r2SCAN+rVV10 run on β-silver aluminium oxide finished: electron effective mass for density of states calculations = 0.39 m_0, m*_DOS,h = 5.21 m_0, minimum energy separation to the next conduction band for states near the CBM = 3.35 eV, minimum directional electron effective mass = 0.34 m_0, heaviest principal electron mass = 0.47 m_0, energy separation between the CBM and the opposite-spin conduction band edge = 0.00 eV